First-principles data

potassium tin cadmium telluride (K2SnCd2Te4) (C2/m, no. 12) | DFT-HSE06 | bulk modulus K 20 GPa
Ti2Pt2GeSi (P-4m2) | DFT-PBEsol | bulk modulus K 175 GPa
ordered Ge0.5Sn0.5S2 (I-4, no. 82) | DFT-PBEsol | bulk modulus K 17 GPa
magnesium silver lead sulfide (MgAg2PbS4) (P-42m, no. 111) | DFT-PBEsol | bulk modulus K 58 GPa